Simulation summary

With ωB97X-D3(BJ), we obtain for the pre-reactive complex of the abstraction ReF6 + SiCl3 → ReF5 + SiCl3F in the gas phase (triplet) a r(Re–F) of the scissile bond of 1.85 Å, a rhenium-fluorine bond order from Mayer analysis for the bond that the reaction breaks of 1.00, a d(Si–F) for the bond formed by the reaction of 3.20 Å and a MBO(Si–F) for the bond formed during the reaction of 0.00.